{"formula": "Hf3IrN", "sg": "Cmcm", "xc": "r2SCAN", "mass density [g/cm^3]": 15.16, "E_compound − E_competing phases [meV/atom]": -9, "E_coh [eV atom⁻¹]": 7.56, "DOS at E_F [per eV per atom]": 0.37}
{"formula": "NbO(AsO4)", "sg": "P4/n", "xc": "r²SCANh", "magnetic moment [μ_B/atom]": 0.0}
{"formula": "Ga15Mo8BO48", "sg": "Fmm2", "case": "(100)-oriented surface", "xc": "r2SCAN", "surface energy [J/m²]": 1.2}
{"formula": "Hf3Te2", "sg": "I4/mmm", "xc": "r²SCAN+D4", "elongation of the equilibrium morphology": 1, "flatness of the Wulff construction": 6.11, "percentage area of the main crystallographic form in the equilibrium habit [%]": 74, "average surface energy of the equilibrium crystal shape [J/m²]": 0.39, "formation energy of a 5 nm nanoparticle [eV atom⁻¹]": -0.575, "sphericity of the equilibrium crystal shape": 0.57}
{"formula": "ThMg16Al12", "sg": "I-43m", "case": "(100)-oriented surface", "xc": "r2SCAN", "surface energy [J/m²]": 0.8}
{"formula": "CuGa2AsTe2", "sg": "I-4m2", "xc": "HSE06 with spin-orbit coupling where it matters, at 300 K", "HSE06 hole DOS mass [mₑ]": 0.29}
{"formula": "Sc6Co5", "sg": "I4/mmm", "xc": "r2SCAN", "cell volume per atom [Å³/atom]": 16}
{"formula": "Sr2IrZn", "sg": "Amm2", "xc": "r²SCAN+rVV10", "cell volume per atom [Å³/atom]": 27}
{"formula": "NbGaSi", "sg": "Cmcm", "case": "(010)-oriented surface", "xc": "the study of adsorption in HSE06 (starting from r²SCAN's structures)", "HSE06 adsorption energy of O [eV]": -0.11}
{"formula": "tetragonal barium magnesium disilicate", "xc": "r²SCAN+rVV10", "effective mass of electrons [mₑ]": 0.49}
{"formula": "Ag3Sb", "sg": "Pmmn", "case": "(001)-oriented surface", "xc": "r2SCAN", "electron work function [eV]": 4.5}
{"formula": "AcVO4", "sg": "P21/c", "xc": "r²SCAN+U", "cell volume per atom [Å³/atom]": 15}